formula	space group	method	ΔH_f [eV per atom]
Ba2AlPaO6	#225	r²SCAN	-3.48
CaNi4Zn8	I4/mmm	r²SCAN	-0.27